Computed values

[r²SCAN+rVV10] bare W(110) surface, reaction Mo(NtBu)2(NMe2)2 → Mo(NtBu)2(NMe2)* + NMe2* (Mo(NtBu)2(NMe2)2 = bis(tert-butylimido)bis(dimethylamido)molybdenum) at a full inhibitor layer of trimethoxy(propyl)silane (bound by Si(nPr)(OMe)3 → SiC5H13O2* + CH2O* + ½ H2; 2.0 per nm²), 1.48 nm² cell (remark: not checked against measurements; the inhibitors move aside, over an unknown barrier): ETS − E(separated reactants) = 2.59 eV, surface reaction barrier starting from the adsorbed state = 3.48 eV, ΔETS = ETS(with inhibitor) − ETS(without inhibitor), best site on each surface = 8.03 eV